crystal, space group, method, remark, result
AuCu2GaS4, "P1, No. 1", PET-OMAD-S (machine-learned potential), -, shear modulus (VRH average) 17.85 GPa; Hill-averaged Young's modulus 50.10 GPa; max. Γ phonon freq. (computed cell) 337.5 1/cm; relative energy E_rel (reference: I-42m ordering) 0.359 meV atom⁻¹; VRH Poisson's ratio 0.404; longitudinal wave velocity of the polycrystalline aggregate 4.358 km s⁻¹
Mn2HgS2Te, "Imm2, No. 44", PBEsol, not the ground state, shear modulus (VRH average) 13.68 GPa; Hill-averaged Young's modulus 37.61 GPa; max. atomic spin moment m_s 4.244 μB; VRH Poisson's ratio 0.375; longitudinal wave velocity of the polycrystalline aggregate 3.498 km s⁻¹; transverse elastic wave velocity in the polycrystal 1.566 km s⁻¹